DFT results

gas-phase ligand exchange between AlF3 and Si2H6 to form AlHF2 and SiH3SiH2F | CCSD(T)//ωB97X-D3(BJ) (remark: not checked against measurements; the saddle lies below the separated products) | enthalpy of the singlet transition state relative to the separated reactants at 298 K: 40.3 kJ/mol
NH2/NH-terminated β-Si3N4(0001) with 6.0 NH2 nm⁻² and 6.0 NH nm⁻², N atom (in C6H18N3Ti; bonded to 2 C and Ti; one of 3 alike) of the adsorbed product of the step N-H* + Ti(NMe2)4 → N-Ti(NMe2)3* + HNMe2, 0.67 nm⁻² coverage | PBEsol ΔSCF on r²SCAN+rVV10 geometries (remark: its lab check passed, but had no case like this; the product may have lower forms) | N 1s BE (vs. E_vac of the adsorbate-free surface, one-point calibration to experiment): 402.20 eV | N 1s binding energy shift relative to the substrate peak: 1.65 eV
ceria (CeO2), F(i) | DFT (r2SCAN) | net atomic charge of F from Bader analysis, defect charge state -1: -0.77 e
the reactant complex of the gas-phase oxidative addition W(CO)5 + NH3 → WH(NH2)(CO)5, singlet | ωB97X-D3(BJ) | N–H separation for the bond that undergoes scission in the reaction: 1.01 Å | N-H Mayer bond order (bond broken by the reaction): 0.97 | separation of the tungsten and nitrogen atoms between which the reaction forms a bond: 2.34 Å | W-N Mayer bond order (bond formed by the reaction): 0.40 | separation of the tungsten and hydrogen atoms between which the reaction forms a bond: 2.87 Å | W-H Mayer bond order (bond formed by the reaction): 0.00
gas-phase electron-impact dissociative ionization IrCl(CO)2 + e⁻ → Cl⁺ + Ir(CO)2 + 2e⁻ | ωB97M-V//ωB97X-D3(BJ) (remark: not checked against measurements) | thermochemical onset at 0 K: 16.76 eV
perovskite SrTiO3 with 4 Ba for Sr in 8 formula units, one quasi-random cell, (110) film at +2% biaxial strain, space group Cc, pseudocubic axes a ≤ b | DFT-LDA (remark: not checked against measurements; for one orientation of the dopants; omits the quantum motion that keeps real SrTiO3 non-polar; includes local shifts around the defects) | mean Ti polar displacement along the a axis: 0.062 Å | b component of the average Ti polar displacement: 0.062 Å | mean polar displacement Δ_Ti along c: 0.125 Å
dried a-SiO2 with strained, exposed Si sites and 1.4 free OH/nm², reaction GeCl4 → GeCl3* + Cl* (opening one of the surface's Si-O bonds), 1.45 nm² surface unit cell | ωB97M-V//r²SCAN+rVV10 (remark: r2SCAN+rVV10 missed its lab check on barriers; one patch of a glass that a learned potential made; the slab has a lower form) | activation barrier from the adsorbed state: 0.58 eV | transition-state energy relative to the separated reactants: -0.05 eV
polar Pca2₁ ZrO2 containing Sr on 6.25% of cation sites together with compensating O-site vacancies on 3.12% of O sites, σ = 0, single SQS configuration, Zr30Sr2O62 | hybrid DFT (HSE06) (remark: not checked against measurements) | calculated energy gap (counting any defect levels): 5.10 eV
gallium arsenide (GaAs), Pt(Ga), total magnetic moment 2 μB for q = +1 and 3 μB for q = 0 | hybrid DFT (HSE06) (remark: the spin is unsure; such values missed their lab check) | Franck–Condon shift dFC in charge state +1, from the geometry of charge state 0: 0.09 eV | Huang–Rhys S of the final charge state +1 after a vertical transition at the geometry of charge state 0: 6.5 | ħω_eff, charge state q = +1, along the +1/0 configuration coordinate: 12 meV | Franck–Condon shift dFC in charge state 0, from the geometry of charge state +1: 0.11 eV | Huang–Rhys S of the final charge state 0 after a vertical transition at the geometry of charge state +1: 7.0 | ħω_eff, charge state q = 0, along the +1/0 configuration coordinate: 14 meV
elementary step SiH2I2* → SiH2I* + I* at the Co/Si-terminated (100) surface of CoSi | harmonic transition-state theory on RPBE//rev-vdW-DF2 (remark: it probably has a faster way to split) | base-10 logarithm of the per-site reverse rate constant in s⁻¹ at 300 °C and unit coverages: 7.1 | log10 of the reactive sticking probability at 300 °C: 0.0
gaseous GeMe2(SiH3), name: dimethyl(silyl)germanium | CCSD(T)//ωB97X-D3(BJ) (remark: not checked against measurements) | ionisation energy (vertical): 7.37 eV | ionization energy (adiabatic): 6.54 eV | vertical first electron affinity: 0.91 eV | EA (adiabatic): 1.66 eV | first VDE of the corresponding monoanion: 2.27 eV
organosilicate glass (SiCOH) in porous form (methyl:Si = 2:3, cell formula Si27C18O45H54), reaction Si-O + H2 → Si-H + H-O of one molecule with one Si-O bond, at a typical Si–O–Si linkage of 139°, breaking bond 1.62 Å, target Si bonded to 3 O and 1 C, leaving O to 2 Si | transition-state theory on r²SCAN+rVV10 (remark: not checked against measurements; the glass is a bond-switching model; may be several orders of magnitude too high; no tunnelling or back reaction) | log10(k/s⁻¹) at 25 °C, with the molecule already next to the bond: -39.1 | log10 per-bond rate (s⁻¹, equilibrated with 1 bar of gas, 25 °C): -41.3